Calculated properties

## α-quartz silica (space group P3221, trigonal), Cu_i-Hf_Si complex, charge 0, spin 1/2, about C1 symmetry, nucleus: Si with 4 O at 1.59 to 1.62 Å, 4.72 Å from the atom with the most spin
PBEsol on HSE06 geometries results
remark: this charge is never the stable one
net spin on the atom (in its Voronoi cell): 0.002 electrons